VKTeO6 (#163) | r2SCAN, of the electrons alone, at long wavelengths | birefringence 0.575 | refractive index 1.988
γ-LiFeO2 (I41/amd) | HSE06, on the structure from r2SCAN+U, of the electrons alone, at long wavelengths | birefringence 0.134 | refractive index 2.249; vs expt.: LiFeO2 (phase not stated): refractive index = 2.14 (at 589 nm)
AlGaO3 (#33) | r2SCAN, of the electrons alone, at long wavelengths | birefringence 0.009 | refractive index 1.851
BiLa3Se6 (#36) | r2SCAN, of the electrons alone, at long wavelengths | birefringence 0.290 | refractive index 2.776
Ti2K6O7 (#14) | HSE06, of the electrons alone, at long wavelengths | birefringence 0.014 | refractive index 1.597
Zn2Rb2O3 (#12) | r2SCAN, of the electrons alone, at long wavelengths | birefringence 0.125 | refractive index 1.873
MoRb2O4 (#12) | r2SCANh, of the electrons alone, at long wavelengths | birefringence 0.015 | refractive index 1.599
chalcopyrite ZnGeP2 | HSEsol, of the electrons alone, at long wavelengths | birefringence 0.030 | refractive index 3.123; vs expt.: size of the birefringence = 0.039 (single crystal, positive (ne > no)), refractive index = 3.1 (chalcopyrite, mid-infrared)
CaPbO3 (Pnma) | PBE0, of the electrons alone, at long wavelengths | birefringence 0.028 | refractive index 2.183
double perovskite TiZnGd2O6 | HSE06, on the structure from r2SCAN, of the electrons alone, at long wavelengths | birefringence 0.044 | refractive index 2.151
SnCu2BaS4 (#152) | r2SCAN, of the electrons alone, at long wavelengths | birefringence 0.066 | refractive index 2.798
VO5As (#9) | r2SCAN, of the electrons alone, at long wavelengths | birefringence 0.166 | refractive index 2.083
In3CdAsTe4 (#1) | r2SCAN, of the electrons alone, at long wavelengths | birefringence 0.030 | refractive index 3.043
ordered Zr0.75Ti0.25SnO3 (#6) | r2SCANh, of the electrons alone, at long wavelengths | birefringence 0.136 | refractive index 2.311
beta′-MoO3 | r2SCAN+U, of the electrons alone, at long wavelengths | birefringence 0.463 | refractive index 2.330; vs expt.: MoO3 (Pnma): refractive index = 2.3
Ba2CuScO4 (P4/mmm) | r2SCAN0, of the electrons alone, at long wavelengths | birefringence 0.031 | refractive index 1.973